First-principles data

transition-state theory on PBE0-D3(BJ) on r²SCAN+rVV10 geometries run on amorphous GeSe network, one H2O molecule (remark: not checked against measurements; a learned potential made the glass; may hold only below about 10^4 Pa; uncertain by an order of magnitude or more; a real film may be far more permeable; in some cells a lower path may be missing, or what the saddle joins is unconfirmed, or the barrier is only a lower bound for its path) finished: log10 P (P in mol m⁻¹ s⁻¹ Pa⁻¹, dilute gas, 25 °C, median of 5 cells) = -28.4
transition-state theory on r²SCAN+rVV10 run on amorphous As2Se3 network, one CO2 molecule, single-cell bottleneck, center-to-nearest-atom distance 1.62 Å in the pristine glass, closest approach 3.04 Å between O and Se (remark: not checked against measurements; a learned potential made the glass; uncertain by an order of magnitude or more; a real film may be far more permeable) finished: log10 permeability coefficient (mol m⁻¹ s⁻¹ Pa⁻¹) for that cell at 25 °C, dilute gas = -21.6, log10 permeability coefficient (mol m⁻¹ s⁻¹ Pa⁻¹) for that cell at 200 °C, dilute gas = -19.1, log10 permeability coefficient (mol m⁻¹ s⁻¹ Pa⁻¹) for that cell at 400 °C, dilute gas = -17.7